First-principles data

| compound | system | functional | remark | closest P-W approach [Å] | d_min(P-P) [Å] | Bader-analysis charge state of the phosphorus solute (negative = electrons gained) [e] | extra boundary-normal displacement of the grains compared with the clean boundary (positive = expansion) [Å] |
|---|---|---|---|---|---|---|---|
| P at the [1-10]-tilt Σ3 (112) coherent twin boundary in body-centered cubic W | taking the place of tungsten atoms, 8.13 solute atoms per square nanometre | DFT (r2SCAN) | the solute changed the boundary's structure | 2.52 | 2.74 | -0.81 | -0.35 |